Calculated properties

crystal	theory	remark	result
Cmc21 Cs2Se3(010) on C2/m Al2O3(100)	r2SCAN+rVV10 with HSE06 band edges	-	valence-band edge of Cs2Se3 above that of Al2O3 3.01 eV; conduction-band edge of Cs2Se3 above that of Al2O3 -1.99 eV
cubic GaP (100) with an orthorhombic PdS2 (001) overlayer	r2SCAN+rVV10 with HSE06 band edges	-	valence-band edge of PdS2 above that of GaP 0.06 eV; conduction-band edge of PdS2 above that of GaP -1.24 eV
I-42d MgGeP2(110) on I-42d MgGeAs2(110)	r2SCAN+rVV10	not checked against measurements	valence-band edge of MgGeP2 above that of MgGeAs2 -0.45 eV; conduction-band edge of MgGeP2 above that of MgGeAs2 0.02 eV
tetragonal AlGaAs2 (112) [zincblende (110)] with a tetragonal Ga2AsP (112) [zincblende (110)] overlayer, fit 3	r2SCAN+rVV10	not checked against measurements	valence-band edge of Ga2AsP above that of AlGaAs2 0.07 eV; conduction-band edge of Ga2AsP above that of AlGaAs2 0.09 eV